| Compound | Symmetry | Theory | γ_surf [J/m2] |
|---|---|---|---|
| Ti5HfN5(010) slab | C2/m, no. 12 | r²SCAN | 1.63 |